Simulation summary

Ir4Zn (I4/m), (231) surface; DFT (r2SCAN); work function φ: 5.0 eV
Al4 Co3 Mn1(01-18) surface (R-3m); DFT (r2SCAN); work function φ: 4.7 eV
Hf3 O1(201) surface (Cmmm); DFT (r2SCAN); work function φ: 3.7 eV
Ag1 Cu1 Nb1(001) surface (Cmme); DFT (r2SCAN); work function φ: 4.2 eV
Bi1 Zr3(010) surface (Cmcm); DFT (r2SCAN); work function φ: 3.4 eV
MnNiRh2Ga2 (Immm), (132) surface; DFT (r2SCAN); work function φ: 4.8 eV
Ni1 Sn6 Y2(041) surface (Cmmm), spin-restricted; DFT (r2SCAN); work function φ: 3.9 eV
Hf1 Te3(10-3) surface (P2_1/m); r2SCAN+rVV10; work function φ: 4.9 eV
Bi3 Cs1 Hf3 Sn2(0001) surface (P6/mmm); r2SCAN+rVV10; work function φ: 3.0 eV
TaGa2Al (I-4m2), (110) surface; DFT (r2SCAN); work function φ: 4.0 eV
B6 V5(101) surface (Cmmm); DFT (r2SCAN); work function φ: 4.6 eV
Al1 Tc1 Ti2(001) surface (Pmma); DFT (r2SCAN); work function φ: 4.5 eV
La3Pd3Bi4 (I-43d), (110) surface; r2SCAN+rVV10; work function φ: 3.9 eV
AcNi2B2C (I4/mmm), (112) surface, no spin; DFT (r2SCAN); work function φ: 3.0 eV
Co1 Sc6 Te2(10-10) surface (P-62m); r2SCAN+rVV10; work function φ: 3.3 eV
Co2 Ga1 Hf1(331) surface (Fm-3m); DFT (r2SCAN); work function φ: 3.8 eV